Calculated properties

Calculations on the dissociation of V(O)H into VH and O in the gas phase with r²SCAN-D4//ωB97X-D3(BJ) (remark: not checked against measurements) yield a bond dissociation energy at 0 K of 6.46 eV. With PBE0-D3(BJ)//ωB97X-D3(BJ), we obtain for the gas-phase dissociation SiH(vinyl) → Si(vinyl) + H (remark: not checked against measurements) a bond dissociation energy at 0 K of 3.03 eV.